First-principles data

GeSi2O6 (C222), +1% uniaxial strain parallel to [010] | HSE06@PBE | calculated band gap 6.38 eV